Task: estimate the rev-vdW-DF2 result for the reaction Ru(acac)(CO)2* → Ru(CO)2* + acac* on Ru/Si-terminated CsCl-type RuSi(110) (acac: acetylacetonate) (remark: this method missed its lab check; the saddle is mainly another motion than the bond's breaking).
Answer: forward barrier E_a,fwd, referenced to the adsorbed reactant 1.45 eV

Task: estimate the r²SCAN+rVV10 result for zb-Ga0.75Sc0.25N:Lu with Lu on 12.5% of cation sites (stress-free, one quasi-random Ga30Sc12Lu6N48 cell) (remark: not checked against measurements).
Answer: relative energy with respect to the wurtzite phase 73.9 meV per formula unit

Q: What does DFT-HSE06 give for F on O's site in ZrSiO4 (I41/amd)?
A: The shortest F–Si bond length, q = +1 is 1.67 Å, the off-center displacement of F (charge state +1) is 0.15 Å, the shortest F–Zr bond length, q = -1 is 2.07 Å and the off-center displacement of F (charge state -1) is 0.14 Å.

Q: What does ωB97M-V//ωB97X-D3(BJ) give for the gas-phase dissociation BH3(NHMe2) → BH2(NHMe2) + H (remark: not checked against measurements)?
A: The bond dissociation energy D_0 is 4.37 eV.

Q: What does optB86b-vdW on r²SCAN geometries give for vacancy-mediated migration of Mn in titanium mononitride (Fm-3m, #225) (on N's site, paired with a vacancy of N) (remark: not checked against measurements; activation energies built on it missed their lab check)?
A: The migration barrier in all three dimensions is 2.43 eV and the peak energy of the highest impurity–vacancy exchange step, measured from the most strongly bound impurity–vacancy pair is 0.36 eV.

Q: What does HSE06//r²SCAN+rVV10 give for initially bare amorphous InGaZnO4, after replacing 3.4 O per nm² by S (1.16 nm² cell) (remark: one patch of a glass that a learned potential made)?
A: The HOMO level of the slab's upper half relative to vacuum is -7.11 eV and the LUMO level of the upper half of the slab relative to vacuum is -5.08 eV.

Task: estimate the DD-r²SCAN result for a vacancy of O next to a vacancy of O in wurtzite ZnO (P63mc) (net spin 1 μB at charge +1 and 0 μB at charge 0) (remark: one charge is never the lowest (negative U); the pair isn't bound at some charges).
Answer: donor level (+/0) above E_v 2.12 eV and donor level (+/0) below E_c 1.23 eV

Task: estimate the DFT-r2SCAN result for Ga replacing Al in theta-aluminium oxide (in its lowest form at each charge) (remark: not checked against measurements).
Answer: P_min (q = 0), lowest principal value of the elastic dipole tensor P_ij (P > 0 for expansion) 2.8 eV, intermediate principal elastic dipole component, charge 0 (sign convention: positive = expansive) 2.9 eV and largest eigenvalue of the defect force-dipole tensor at charge 0 (positive when the defect expands the lattice) 3.3 eV

Q: What does B3LYP-D4/C-PCM with no outer waters give for aqueous-phase [CdCl2(OH)(H2O)2]− (trigonal bipyramidal, singlet)?
A: The harmonic frequency of the highest-energy normal mode is 3831 cm⁻¹.

Q: What does rev-vdW-DF2 give for Rh(CO)2* dissociation into Rh(CO)* and CO* on Rh(111) (remark: this method missed its lab check)?
A: The forward barrier E_a,fwd, referenced to the adsorbed reactant is 0.29 eV.

Q: What does harmonic transition-state theory on r²SCAN+rVV10//rev-vdW-DF2 give for CH3CH2OH* dissociation to CH3CH2O* + H* on Br/Mo(110) with 5.3 Br atoms/nm² (1.12 nm² cell) (remark: the same calculation in rev-vdW-DF2 missed its lab check on clean surfaces' barriers; the layer rearranges into a higher form than its reference, and a lower one may exist; any barrier to entering the layer is left out)?
A: The log10(s_r) at 300 °C, with s_r the reactive sticking coefficient without blocking by the layer is -0.2.

Task: estimate the r²SCAN+rVV10 result for a slab model of the tetragonal HfO2 (110) surface (P42/nmc, free-standing, 2 cation layers) (indexed on a 3.6 × 3.6 × 5.2 Å cell, in-plane lattice relaxed, with areas as cut, bare, held to its symmetry) (remark: not checked against measurements; the film left that phase as it relaxed, and what it became depends on the search).
Answer: effective coordination number (ECN) in cation layer 1 from the surface, top and bottom averaged 6.9

Q: What does PBEsol on r²SCAN geometries give for an extra Al atom in densified amorphous SiO2 (charge 0, mean over cells) (remark: not checked against measurements; the glass is a bond-switching model)?
A: The E_m (10 Å, from lowest-energy site) is 2.46 eV.

Task: estimate the RPBE//r²SCAN+rVV10 result for the reaction SiH4(g) → SiH3* + H* (dissociative adsorption; SiH3 goes to the Sn atom and H to the Ge atom) at the two atoms of one dimer (bare Ge and bare Sn) on clean Ge(001)-2×1 (2.56 nm² cell) (remark: r2SCAN+rVV10 missed its lab check on barriers; the saddle covers only part of the step).
Answer: forward reaction barrier from the adsorbed state 0.57 eV and apparent barrier referenced to separated reactants 0.66 eV

Q: What does PBEsol with a finer k-mesh on r²SCAN+rVV10 geometries give for a tetragonal BaTiO3(001) thin film (space group P4mm) with vanadium (001) top and bottom electrodes shorted together (16 cation planes thick, ending in TiO2 below and BaO above, bcc V strained to fit the film, abrupt single-domain model, polarized away from the top interface) (remark: the same calculation in HSE06 missed its lab check; the electrode is strained by up to 5.9%; carriers spilled into the film in r2SCAN+rVV10, so barriers and fields reflect a pinned band edge, not the interface)?
A: The electron Schottky barrier height with polarization pointing away from the interface is -0.39 eV, the electron Schottky barrier height with polarization pointing toward the interface is 0.01 eV, the depth of the valence-band maximum below the electrode Fermi level (P away from the interface) is 2.21 eV and the φ_Bp at the interface where P points from the film into the electrode is 1.82 eV.

Q: What does r²SCAN + spin-orbit coupling give for AgAuZn2 intermetallic (Fm-3m, #225) (remark: not checked against measurements)?
A: The electron-phonon mass enhancement parameter λ is 0.472, the transport EPC constant λ_tr is 0.511 and the ω_log is 7.82 meV.